Calculated properties

formula; symmetry; case; method; remark; result
Hf3ZrCo2; Pmc21; Rh substituting for Co (next to 5 Hf and 2 Zr), 1 in 8; PBEsol; -; DOS within ~0.4 eV of EF 0.767 states/eV per atom
Cu₁₃Au₃; Amm2, No. 38; Bᵢ[0] center, 32-atom cell; r2SCAN+D3(BJ); -; DOS within ~0.4 eV of EF 0.279 states/eV per atom
Nb₃TaHf₂N₆; P3m1, No. 156; Pb_{Hf} center (site 1 of 2), 1 in 8; r2SCAN+rVV10; doubtful: the average over energy may be far from the value at the Fermi level itself, and can even change the other way; DOS within ~0.4 eV of EF 0.271 states/eV per atom
Cr₅MgS₈; I4̄m2, No. 119; Mgᵢ[0] center, 28-atom cell; LDA; -; "DOS within ~0.4 eV of EF 0.257 states/eV per atom; spin polarisation in the vicinity of the Fermi level 54.18 %; M_tot per cell 33.79 μ_B; maximum site-projected spin moment 3.982 μ_B"
La₈Sb₅Te; I4̄, No. 82; -; r2SCAN; -; DOS within ~0.4 eV of EF 0.921 states/eV per atom
MnB; I41/amd; Ni substituting for Mn, 1 in 16; HSE06; -; "DOS within ~0.4 eV of EF 0.238 states/eV per atom; spin polarisation in the vicinity of the Fermi level -8.14 %; M_tot per cell 37.63 μ_B; maximum site-projected spin moment 2.848 μ_B"
BiIn₂Mg; P4/mmm, No. 123; -; r2SCAN+SOC; doubtful; DOS within ~0.4 eV of EF 0.417 states/eV per atom
CrPdO₄; I4₁md, No. 109; Mo_{Cr} center, 1 in 4; PBEsol; -; "DOS within ~0.4 eV of EF 0.478 states/eV per atom; spin polarisation in the vicinity of the Fermi level 34.98 %; M_tot per cell 6.434 μ_B; maximum site-projected spin moment 1.720 μ_B"
Ta4MoW3N4; I4mm; -; WC; -; DOS within ~0.4 eV of EF 0.234 states/eV per atom
Pd₂Ag₆Ru; Immm, No. 71; -; TM; -; "DOS within ~0.4 eV of EF 0.637 states/eV per atom; spin polarisation in the vicinity of the Fermi level -42.55 %; maximum site-projected spin moment 1.577 μ_B"
LaV2Si2C; P4/mmm; neutral Si interstitial, 24-atom cell; HSEsol; -; DOS within ~0.4 eV of EF 0.358 states/eV per atom
MoTaHf₂Si₂; Pmc2₁, No. 26; substitutional vanadium on the Ta site, 1 in 4; r2SCAN; -; DOS within ~0.4 eV of EF 0.286 states/eV per atom